Simulation summary

compound & system & functional & remark & result \\
\hline
bare anatase TiO2(001) & etch step F2(g) → F (on 1 O and 2 Ti) + F (on 1 Ti), with the surface's Ti-O parted (F2 breaking its F-F bond), 1.28 nm² cell & HSE06-D3(BJ)//r²SCAN+rVV10 & not checked against measurements; the surface is metastable, as it has a lower form & reaction energy (from the separated reactants to the product) -3.47 eV \\
bilayer of GaSe-type GaInS2 (S-In-Ga-S from the bottom) on PtSe2 in AbC BccB stacking & stacking notation starts at the bottom, capitals mark anions, common in-plane lattice imposed on the layers & LDA & not checked against measurements & theoretical band gap 1.16 eV \\